Computed values

Hf4AuCu2Ga (R-3m)
functional: DFT-HSE06
lowest optical phonon at the zone centre (negative if imaginary): 58.72 cm⁻¹

PdNi2B (Cmcm)
functional: MACE-MPA-0 (machine-learned potential)
lowest optical phonon at the zone centre (negative if imaginary): 116.8 cm⁻¹

CdAu5P (P4/mmm)
functional: DFT-PBEsol
lowest optical phonon at the zone centre (negative if imaginary): 49.05 cm⁻¹

BiNi₃ (I4/mmm)
functional: DFT-HSE06
remark: doubtful: it relaxed to a cell whose proportions differ from the given one's by over 8%
lowest optical phonon at the zone centre (negative if imaginary): 133.3 cm⁻¹

paraelectric thiourea (CH₄N₂S), 4.5 GPa
functional: rVV10
lowest optical phonon at the zone centre (negative if imaginary): 35.69 cm⁻¹

Si₂GeO₆ (C2)
functional: DFT-PBEsol
lowest optical phonon at the zone centre (negative if imaginary): 119.9 cm⁻¹
mean electronic relative permittivity: 2.676
long-wavelength refractive index (mean over directions): 1.636

Hf₂WTaC₄ (C2/m)
functional: PET-OMat-S (machine-learned potential)
lowest optical phonon at the zone centre (negative if imaginary): 94.65 cm⁻¹

Co₄SrP₃ (P4/mmm)
functional: PET-OMat-S (machine-learned potential)
lowest optical phonon at the zone centre (negative if imaginary): 108.5 cm⁻¹

C₂₈H₁₂F₄N₄O₂S₂ (P1̄), 2 GPa
functional: rVV10
lowest optical phonon at the zone centre (negative if imaginary): 56.92 cm⁻¹

WCo8 (I4/mmm)
functional: DFT-PBEsol
lowest optical phonon at the zone centre (negative if imaginary): 138.9 cm⁻¹

CAtN (R3m)
functional: PET-MAD-S 1.6+D3(BJ) (machine-learned potential)
lowest optical phonon at the zone centre (negative if imaginary): 170.2 cm⁻¹

In3GaAl2Sb5P (Cm)
functional: PET-MAD-S 1.6 (machine-learned potential)
lowest optical phonon at the zone centre (negative if imaginary): 37.34 cm⁻¹

Pd₅YS (P4/mmm)
functional: MACE-MPA-0 (machine-learned potential)
lowest optical phonon at the zone centre (negative if imaginary): 80.95 cm⁻¹

WMn4Al (F-43m)
functional: MACE-MPA-0 (machine-learned potential)
lowest optical phonon at the zone centre (negative if imaginary): 60.46 cm⁻¹

ordered Mg₀.₂Cd₀.₈S₀.₈Te₀.₂ (I4̄m2)
functional: MACE-MPA-0 (machine-learned potential)
lowest optical phonon at the zone centre (negative if imaginary): 30.17 cm⁻¹

NbBaSb₂O₈ (P3̄m1)
functional: MACE-MPA-0 (machine-learned potential)
lowest optical phonon at the zone centre (negative if imaginary): -102.9 cm⁻¹

AgAu₆Fe₂ (C2/m)
functional: EAM (force field)
lowest optical phonon at the zone centre (negative if imaginary): 53.55 cm⁻¹

In₂Cu₂NiAuTi₂ (P4̄m2)
functional: DFT-HSE06
lowest optical phonon at the zone centre (negative if imaginary): 40.61 cm⁻¹

ordered Rb₀.₅Li₀.₅O₃ (C2/m)
functional: MACE-MPA-0 (machine-learned potential)
remark: doubtful: it relaxed to a cell whose proportions differ from the given one's by over 8%
lowest optical phonon at the zone centre (negative if imaginary): -64.49 cm⁻¹

Hg₇S₆Te (R3̄m)
functional: PET-MAD-S 1.6 (machine-learned potential)
lowest optical phonon at the zone centre (negative if imaginary): -141.1 cm⁻¹

Fe3Co2Mn (P-3m1)
functional: MACE-MPA-0 (machine-learned potential)
lowest optical phonon at the zone centre (negative if imaginary): 142.1 cm⁻¹

RhCoAl2 (Fm-3m)
functional: MACE-MPA-0 (machine-learned potential)
lowest optical phonon at the zone centre (negative if imaginary): 207.4 cm⁻¹

Cu₂MgSrAs₂ (P3̄m1)
functional: PET-MAD-S 1.6 (machine-learned potential)
lowest optical phonon at the zone centre (negative if imaginary): 65.29 cm⁻¹

Hf₂GeAs₃ (P4̄m2)
functional: DFT-PBEsol
lowest optical phonon at the zone centre (negative if imaginary): 69.13 cm⁻¹